DFT results

Calculations on Sc3ZnAl7Ge in Cmcm with r²SCAN yield a net magnetic moment μ of 0.00 Bohr magnetons per atom.
With r2SCAN+rVV10, we obtain for rhombohedral ThMo₆Te₆Se₂ in R3̄ a net magnetic moment μ of 0.00 Bohr magnetons per atom.
With r²SCAN, we obtain for monoclinic Ca₂Si₅N₈ in Cc a net magnetic moment μ of 0.00 Bohr magnetons per atom.
Calculations on monoclinic niobium telluride NbTe₃ in P2₁/m with vdW-DF3-opt2 yield a net magnetic moment μ of 0.00 Bohr magnetons per atom.
Calculations on tetragonal sodium copper gallium telluride NaCuGa₂Te₄ in I4̄2m with r²SCAN yield a net magnetic moment μ of 0.00 Bohr magnetons per atom.
Calculations on Sr2La3Nb3O14 in C2 with r²SCAN yield a net magnetic moment μ of 0.00 Bohr magnetons per atom.
Calculations on hexagonal intermetallic YGaAl in P6̄m2 with r²SCAN yield a net magnetic moment μ of 0.00 Bohr magnetons per atom.
With r2SCAN+rVV10, we obtain for Ba4Bi2O in I4mm a net magnetic moment μ of 0.00 Bohr magnetons per atom.
Calculations on trigonal intermetallic ZnGa₂ in P3̄m1 with r2SCAN+rVV10 yield a net magnetic moment μ of 0.00 Bohr magnetons per atom.
Calculations on orthorhombic SnBrF in Pna2₁ with r²SCAN yield a net magnetic moment μ of 0.00 Bohr magnetons per atom.
With HSE, we obtain for the gallium phosphide GaP a net magnetic moment μ of 0.00 Bohr magnetons per atom.
Calculations on MgCu2HgSn2 in P-4m2 with r²SCAN yield a net magnetic moment μ of 0.00 Bohr magnetons per atom.
With r²SCAN, we obtain for MgTiO3 in R-3c a net magnetic moment μ of 0.00 Bohr magnetons per atom.
With HSE, we obtain for CrTi3(PO4)6 in R3 a net magnetic moment μ of 0.00 Bohr magnetons per atom.
Calculations on trigonal KPrMgCdS₄ in P3m1 with r²SCAN (remark: 4f moments left out) yield a net magnetic moment μ of 0.00 Bohr magnetons per atom.
With r2SCAN+rVV10, we obtain for rhombohedral Sn₂SbSe in R3̄m a net magnetic moment μ of 0.00 Bohr magnetons per atom.